DFT results

Q: What does HSE06 give for cubic Ca2HgSn (Fm-3m, #225)?
A: The calculated band gap is 0.18 eV.

Task: estimate the r²SCAN result for cubic VFeOsAl (F-43m, #216).
Answer: volume 12.5 Å³/atom

Task: estimate the r²SCAN+U result for rhombohedral CaFeMoSb2(PO4)6(10-11) surface (R3, #146).
Answer: surface energy 0.95 J/m2

Task: estimate the r²SCAN result for tetragonal FeNi2Zn (P4/mmm, #123).
Answer: energy of formation -0.11 eV/atom

Task: estimate the r²SCANh result for Li7Ag2Ta15O44 (R3).
Answer: energy of formation -2.74 eV/atom

Q: What does r²SCAN+rVV10 give for trigonal Na2Li7Mg3Au6In3Sn3 (P3m1, #156)?
A: The density is 7.91 g/cm³, the energy above competing phases is 22 meV/atom, the cohesive energy is 2.98 eV/atom and the states at Fermi level is 0.23 per eV per atom.

Q: What does r²SCAN give for a neutral N vacancy in Li4MgZr3N6 (R-3m)?
A: The change of the net moment by a vacancy is 0.00 μB.

Q: What does r²SCAN+rVV10 give for trigonal Dy3CdO2(BH4)2Br4F (P3, #143)?
A: The hole mass in the heaviest direction is 17.46 mₑ.

Task: estimate the r²SCAN+U result for Cu2MoO4 (I41/a).
Answer: energy of formation -1.20 eV/atom

Task: estimate the the study of doping limits (r²SCAN+rVV10, against HSE06's band edges) result for orthorhombic C4N4S3 (Pbcn, #60).
Answer: n-type doping limit below the conduction-band bottom 1.20 eV and p-type doping limit above the valence-band top 0.66 eV

Q: What does r²SCAN+rVV10 give for Bi3Sb2Cl15 (Cc)?
A: The net moment is 0.00 μB/atom.

Q: What does r²SCAN+rVV10 give for triclinic Na4P2Se6 (P1, #1)?
A: The density is 3.43 g/cm³ and the cohesive energy is 3.16 eV/atom.

Q: What does HSE06 give for cubic InGaAs2 (F-43m, #216)?
A: The calculated least direct gap is 0.42 eV, the calculated band gap with spin-orbit coupling is 0.30 eV, the density is 5.40 g/cm³ and the energy above competing phases is 31 meV/atom.
Experimentally, Ga0.5In0.5As (alloy, F-43m) has a band gap of 0.72 eV (polycrystal, 300 K, direct, n = 5e16 to 2.5e18 cm-3, photoconductivity).

Q: What does r²SCAN give for orthorhombic MnIr3Ga2(110) surface (Immm, #71)?
A: The surface energy is 2.14 J/m2.

Q: What does r²SCAN give for trigonal Pd2CuAl3 (P-3m1, #164)?
A: The density is 7.17 g/cm³, the energy above competing phases is 15 meV/atom, the cohesive energy is 4.50 eV/atom and the states at Fermi level is 0.21 per eV per atom.

Task: estimate the r²SCAN result for a V_Sn⁰ center in cubic Zr26Pd27Sn27 (F-43m, #216) (in the tin-rich limit).
Answer: defect formation energy 3.38 eV

Q: What does r²SCAN give for YCo3Ge2 (P6/mmm)?
A: The bulk modulus is 166 GPa.

Task: estimate the r²SCANh result for triclinic Ti15Sn4WO40 (P1, #1).
Answer: energy of formation -2.97 eV/atom

Q: What does r²SCAN give for monoclinic Y7Co6Al5(001) surface (C2/m, #12)?
A: The surface energy is 1.31 J/m2.

Q: What does r²SCAN+rVV10 give for HgBe2Te3 (Cmc21)?
A: The calculated band gap is 1.35 eV.

Task: estimate the r²SCAN+rVV10 result for monoclinic Ge3I4Br2 (C2/m, #12).
Answer: volume 33.8 Å³/atom

Task: estimate the r²SCAN result for VCr2 (I4/mmm).
Answer: volume 12.7 Å³/atom

Q: What does r²SCAN+U give for Y7AlW8O32 (P1)?
A: The net moment is 0.17 μB/atom.

Task: estimate the r²SCAN result for orthorhombic Ta3NbNi2(021) surface (Cmmm, #65) (spin-paired calculation).
Answer: surface energy 2.92 J/m2